compound, symmetry, system, functional, net spin moment of the cell [μB], largest spin moment on one atom [μB]
O4 Ti1 V1, Pca21, "antimony substituting for vanadium (Sb_V), 1 in 8", PBE0, 8, 1.597
B2 Ga1 P3, Cm, "neutral phosphorus vacancy defect (Vac_P) (site 1 of 6), 24-atom cell", r2SCAN+rVV10, 1, 0.313